alpha-CsCl (Pm3̄m, #221) by r²SCAN -> density 3.94 g/cm³, cohesive energy 3.24 eV/atom; vs experimental value: density 3.97 g/cm³ (cubic), cohesive energy 3.23 eV per atom
monoclinic Ag₂AuSI (P2₁, #4) by the learned potential PET-MAD, at its own relaxed structure and not DFT's -> volume, as a learned potential alone relaxes it 26.32 Å³ per atom, formation energy, as a learned potential alone relaxes it -0.187 eV per atom, energy above rivals, as a learned potential alone relaxes it 2 meV per atom
orthorhombic Sr₂CaAs₄ (Fdd2, #43) by r²SCAN -> volume 27.5 Å³ per atom
trigonal InBr (P3̄m1, #164) by r²SCAN+rVV10 -> formation energy -0.63 eV per atom; vs experimental value: InBr (Cmcm): formation enthalpy -41.9 kcal/mol (298 K)
monoclinic Tl₂NiCoCl₆ (P2₁/c, #14) by r²SCAN+U+rVV10 -> formation energy -1.08 eV per atom
monoclinic Li₃V₅O₈ (P2/m, #10) by r²SCAN+U -> formation energy -2.40 eV per atom
Be3Ti7N9 (R3m) by r²SCAN -> magnetic moment 0.00 μB per atom
cubic KGeBr₃ (P2₁3, #198) by r²SCAN+rVV10 -> density 3.23 g/cm³, energy above competing phases 36 meV/atom, cohesive energy 3.01 eV/atom
BaSrFe2O6 (P63mc) by r²SCAN -> volume 12.5 Å³ per atom
Tl2Cr9MoS16 (P-1) by r²SCAN -> largest atomic moment 2.72 μB, magnetisation 0.00 T
perovskite TlCrO₃ by r²SCAN -> formation energy -1.59 eV per atom
monoclinic NaPb₂FeO₆ (Pm, #6) by r²SCAN+U -> volume 13.5 Å³ per atom
rhombohedral LiAuF₆ (R3̄, #148) by r²SCAN+rVV10 -> density 5.69 g/cm³, energy above competing phases -128 meV/atom, cohesive energy 3.01 eV/atom
monoclinic La₂MgZrO₆ (C2/m, #12) by r²SCAN (remark: the crystal is unstable) -> energy given off in reacting with ice 1.06 eV per molecule
monoclinic SiB₃ (P2/m, #10) by r²SCAN -> density 2.47 g/cm³, energy above competing phases -21 meV/atom, cohesive energy 5.85 eV/atom; vs experimental value: SiB3 (orthorhombic, Imma): density 2.47 g/cm³ (298 K)
monoclinic AgMoCl₆ (C2, #5) by r²SCAN+U+rVV10 -> magnetic moment 0.12 μB per atom